Simulation summary

We ran HSE on a F–vacancy defect pair ($\mathrm{F_{O}}$–$\mathrm{V_{O}}$) in monoclinic hafnium oxide [P2$_1$/c, monoclinic] (on O bonded to 4 Hf at 2.20 Å on average and O bonded to 3 Hf at 2.08 Å on average, magnetization 1 μB per cell at charge +2 and 0 μB per cell at charge +1, not the lowest-energy form at charge +2) (remark: the pair isn't bound at some charges; such values missed their lab check) and found that its emission FWHM at 0 K for electron capture in charge state +2 is 0.48 eV.